Mo₃ReS₈ (space group Pm, monoclinic); DFT-PBE (remark: doubtful); D(E) averaged from about 0.4 eV below to about 0.4 eV above E_F 0.344 states/eV per atom
hcp copper (space group P6₃/mmc, hexagonal), neutral point defect Bᵢ, 36-atom cell; DFT-r2SCAN; D(E) averaged from about 0.4 eV below to about 0.4 eV above E_F 0.303 states/eV per atom
NiRu3Al4 (space group Im-3m), Co substituting for Ni, 1 in 4; DFT (LDA) (remark: doubtful); D(E) averaged from about 0.4 eV below to about 0.4 eV above E_F 0.571 states/eV per atom
Al₇Pt₃ (space group Im-3m, cubic), point defect Ge_Al (4-fold site), 3.57% Ge; DFT-PBEsol; D(E) averaged from about 0.4 eV below to about 0.4 eV above E_F 0.238 states/eV per atom
AlB2N2P (space group Imm2), neutral B vacancy (next to 4 N), 30-atom cell; DFT-PBEsol; D(E) averaged from about 0.4 eV below to about 0.4 eV above E_F 0.079 states/eV per atom
Ni2AgSn (space group R-3m), under +1.6% of biaxial strain in the (111) plane; DFT-PBEsol; D(E) averaged from about 0.4 eV below to about 0.4 eV above E_F 0.622 states/eV per atom
Co₆MoW (space group P-6m2, hexagonal), point defect Ni_Co (site 1 of 2), 8.33% Ni; DFT-PBE; D(E) averaged from about 0.4 eV below to about 0.4 eV above E_F 0.919 states/eV per atom; spin polarization near E_F -5.89 %; net spin magnetic moment per cell 2.781 μB; largest single-site spin moment (m_max) 0.371 μB
LiPd2Sn (space group Fm-3m), neutral Pd vacancy, 32-atom cell; SCAN; D(E) averaged from about 0.4 eV below to about 0.4 eV above E_F 0.361 states/eV per atom
InMg₅ (space group P-62m, hexagonal), point defect Sn_In, 1 in 6; DFT-PBEsol (remark: doubtful); D(E) averaged from about 0.4 eV below to about 0.4 eV above E_F 0.393 states/eV per atom
C15 ZrV2 (space group Fd-3m), Hf substituting for Zr, 25% Hf; DFT-PBEsol; D(E) averaged from about 0.4 eV below to about 0.4 eV above E_F 1.707 states/eV per atom
CGa₂O (space group Cm, monoclinic); revPBE+D3; D(E) averaged from about 0.4 eV below to about 0.4 eV above E_F 0.106 states/eV per atom
CNbTa (space group P3m1, trigonal); DFT (LDA); D(E) averaged from about 0.4 eV below to about 0.4 eV above E_F 0.385 states/eV per atom
Hf3WC4 (space group R-3m), neutral C vacancy (next to 6 Hf), 32-atom cell; DFT-PBE; D(E) averaged from about 0.4 eV below to about 0.4 eV above E_F 0.258 states/eV per atom
Al₂Ir (space group P4/mmm, tetragonal), point defect Ag_Ir, 1 in 8; DFT-PBEsol; D(E) averaged from about 0.4 eV below to about 0.4 eV above E_F 0.370 states/eV per atom
vacancy-ordered double perovskite caesium hexachloromolybdate(IV), neutral point defect Clᵢ, 36-atom cell; DFT-PBE (remark: doubtful); D(E) averaged from about 0.4 eV below to about 0.4 eV above E_F 0.397 states/eV per atom; spin polarization near E_F 95.75 %
CSi₃ (space group P-4m2, tetragonal), point defect Al_Si (next to 4 Si), 16.7% Al; DFT-PBE; D(E) averaged from about 0.4 eV below to about 0.4 eV above E_F 0.280 states/eV per atom